Simulation summary

Q: What does r2SCAN give for Pb2Se5 (P2_12_12) (carriers: electrons, level: amset, length: 12, thickness: 3, oxide: 0.7, gates: 2, supply: 0.6, off: -8)?
A: The subthreshold swing of the n-type transistor is 70 mV per decade, the drain-induced barrier lowering of the n-type transistor is 59 mV/V, the mobility of electrons along the channel is 34.2 cm²/(V s) and the rate at which polar phonons scatter the channel's electrons is 96.8 per ps.